DFT results

Au₄In₂Sb [R3̄m, #166], (112̄0)-oriented surface, 9.0 Å thin film
functional: HSE12
DOS within ~0.2 eV of E_F: 0.235 states/eV per atom

Al₂Cu₃ [R3̄m, #166], (101̄1)-oriented surface, 7.0 Å thin film
functional: DFT (r2SCAN)
remark: doubtful
DOS within ~0.2 eV of E_F: 0.338 states/eV per atom

Au₂Sn₃ [R3̄c, #167], (101̄1)-oriented surface, 11.7 Å thin film
functional: r²SCAN+SOC
DOS within ~0.2 eV of E_F: 0.447 states/eV per atom

FeNi5Ga2 [I4/mmm], (100) surface, 5.5 Å film
functional: DFT (r2SCAN)
DOS within ~0.2 eV of E_F: 0.679 states/eV per atom
spin polarization near E_F: -52.07 %
maximum local spin moment: 3.356 μB

SrLa5In4 [P4/mmm]
functional: r²SCAN+D3(BJ)-ATM+SOC
DOS within ~0.2 eV of E_F: 0.800 states/eV per atom

Bi₂SbTe [R3̄m, #166]
functional: MGGAC
DOS within ~0.2 eV of E_F: 0.627 states/eV per atom
mean Fermi speed: 9.469 10⁵ m/s

MnTa, (110) surface slab, approximately 13 Å thick, with Ru on the outermost Mn sites
functional: DFT (r2SCAN)
DOS within ~0.2 eV of E_F: 0.422 states/eV per atom

Cu3Si [P63/mmc], (0001) surface, 4.1 Å film
functional: DFT-PBEsol
remark: doubtful
DOS within ~0.2 eV of E_F: 0.425 states/eV per atom